HSE06 hybrid DFT predicts that AlWNb$_{6}$ (space group Cmmm) has a density of states within about 0.2 eV of the Fermi level of 0.625 states/eV per atom, a shear modulus (Hill average) of 64.10 GPa, a Young's modulus (Hill average) of 172.8 GPa, a Poisson's ratio (Hill average) of 0.348, a longitudinal speed of sound in a polycrystal of 5.449 km/s and a transverse speed of sound in a polycrystal of 2.632 km/s.
PBEsol+SOC gives cubic ReO3 (space group Pm-3m) (+1.5% uniaxial strain along [111], other dimensions held) a density of states within about 0.2 eV of the Fermi level of 0.223 states/eV per atom and a mean Fermi velocity of 8.285 10⁵ m/s.
rSCAN gives InYH$_{6}$ (space group R$\bar{3}$m) a density of states within about 0.2 eV of the Fermi level of 0.113 states/eV per atom.
r2SCAN+SOC gives Ru$_{3}$Nb (space group P6$_{3}$/mmc) a density of states within about 0.2 eV of the Fermi level of 1.293 states/eV per atom.
DFT (PBEsol) predicts that NbSiC (space group P4/nmm) has a density of states within about 0.2 eV of the Fermi level of 0.456 states/eV per atom, a Drude plasma energy (mean over directions) of 8.199 eV, a Drude plasma energy (in the basal plane) of 6.985 eV, a Drude plasma energy (along c) of 10.20 eV, a resistivity times mean free path, ρλ (mean over directions) of 6.191 10⁻¹⁶ Ω m² and a resistivity times mean free path, ρλ (in the basal plane) of 8.391 10⁻¹⁶ Ω m².
MS-PBEl predicts that AgBPbO$_{4}$ (space group I$\bar{4}$) has a density of states within about 0.2 eV of the Fermi level of 0.286 states/eV per atom.
WC predicts that L12 Pd$_{3}$Ti (ε_[111] = +3%, uniaxial) (remark: doubtful: the average over energy may be far from the value at the Fermi level itself, and can even change the other way) has a density of states within about 0.2 eV of the Fermi level of 0.623 states/eV per atom and a mean Fermi velocity of 1.984 10⁵ m/s.
DFT (PBEsol) gives NbNi (space group Pmma) a density of states within about 0.2 eV of the Fermi level of 1.073 states/eV per atom, a mean Fermi velocity of 3.096 10⁵ m/s, a Drude plasma energy (mean over directions) of 5.399 eV and a resistivity times mean free path, ρλ (mean over directions) of 7.391 10⁻¹⁶ Ω m².
DFT-LDA gives VGe$_{2}$ (vanadium digermanide) (space group I4/mmm) a density of states within about 0.2 eV of the Fermi level of 0.416 states/eV per atom and a mean Fermi velocity of 4.902 10⁵ m/s.
BEEF-vdW predicts that NiBa$_{2}$Ge (space group R3m) (keeping the Ba$_{2}$PdGe lattice) has a density of states within about 0.2 eV of the Fermi level of 0.926 states/eV per atom and a mean Fermi velocity of 2.188 10⁵ m/s.
vdW-DF3-opt2 gives GaAg$_{2}$CaS$_{4}$ (space group I$\bar{4}$2m) (keeping the SrAg$_{2}$GaS$_{4}$ lattice) a density of states within about 0.2 eV of the Fermi level of 0.316 states/eV per atom.
r2SCAN meta-GGA predicts that AgAl7 (space group C2/m) (on the lattice of CuAl7) has a density of states within about 0.2 eV of the Fermi level of 0.345 states/eV per atom.
r2SCAN meta-GGA gives Zn$_{2}$NiCoZr$_{2}$Sc$_{2}$ (space group I4mm) (under 4 GPa) (remark: doubtful: the average over energy may be far from the value at the Fermi level itself, and can even change the other way) a density of states within about 0.2 eV of the Fermi level of 0.756 states/eV per atom.
r2SCAN meta-GGA predicts that Cu$_{2}$InSb (space group R$\bar{3}$m) has a density of states within about 0.2 eV of the Fermi level of 0.375 states/eV per atom and a mean Fermi velocity of 11.16 10⁵ m/s.
WC predicts that La$_{4}$O (space group Pm$\bar{3}$m) (-2.4% isotropic strain within the (110) plane) has a density of states within about 0.2 eV of the Fermi level of 1.075 states/eV per atom.
DFT-LDA gives Cr3Ge (space group Pm-3n) (-3% biaxial strain in the (001) plane, other dimensions held) a density of states within about 0.2 eV of the Fermi level of 0.703 states/eV per atom.
Measurements on unstrained Pt (Fm-3m) find a plasma energy of 6.6 eV (300 K, infrared Drude fit). SOGGA gives face-centered cubic platinum (+1% isotropic strain within the (110) plane) a density of states within about 0.2 eV of the Fermi level of 1.748 states/eV per atom, a mean Fermi velocity of 4.400 10⁵ m/s, a Drude plasma energy (mean over directions) of 8.920 eV, a resistivity times mean free path, ρλ (mean over directions) of 3.439 10⁻¹⁶ Ω m², an energy relative to the unstrained cell of 3.502 meV/atom and a mean in-plane stress, positive in tension of 3.866 GPa.
HSEsol+SOC gives ZrGe$_{2}$ (zirconium digermanide) (space group Fddd) (keeping the TaGe$_{2}$ lattice) a density of states within about 0.2 eV of the Fermi level of 0.241 states/eV per atom.
DFT-LDA predicts that Al$_{3}$CuAg$_{2}$ (space group P$\bar{3}$m1) has a density of states within about 0.2 eV of the Fermi level of 0.357 states/eV per atom.
r2SCAN meta-GGA gives SnZnInLa (space group Pmmm) a density of states within about 0.2 eV of the Fermi level of 0.452 states/eV per atom, a Drude plasma energy (mean over directions) of 5.751 eV and a resistivity times mean free path, ρλ (mean over directions) of 12.82 10⁻¹⁶ Ω m².
HSE06 hybrid DFT predicts that Sc2S (space group P4/nmm) (+1.5% biaxial strain in the (100) plane, other dimensions held) has a density of states within about 0.2 eV of the Fermi level of 0.560 states/eV per atom, an energy relative to the unstrained cell of 4.885 meV/atom and a mean in-plane stress, positive in tension of 2.506 GPa.
r2SCAN+SOC gives InCuSr (space group C2/m) (keeping the SrAgIn lattice) a density of states within about 0.2 eV of the Fermi level of 0.514 states/eV per atom.
r2SCAN meta-GGA gives RuTeF (space group P3m1) a density of states within about 0.2 eV of the Fermi level of 0.641 states/eV per atom, a mean Fermi velocity of 1.936 10⁵ m/s, a spin polarisation near the Fermi level of -100 % and a largest spin moment on one atom of 0.955 μB.
DFT (PBEsol) predicts that Hf$_{2}$N (dihafnium nitride) (space group Pnnm) has a density of states within about 0.2 eV of the Fermi level of 0.430 states/eV per atom, a Drude plasma energy (mean over directions) of 3.951 eV, a resistivity times mean free path, ρλ (mean over directions) of 15.31 10⁻¹⁶ Ω m² and an energy relative to the P-3m1 structure of -15.75 meV/atom.